Calculated properties

formula  symmetry  system  functional  remark  result
BiSbTe3  R3m  2D sheet, 2 layers  DFT (LDA)  doubtful  EA 4.67 eV
Pb4PdFe  I422  -  DFT-PBEsol  -  net magnetic moment μ 0.40 Bohr magnetons per atom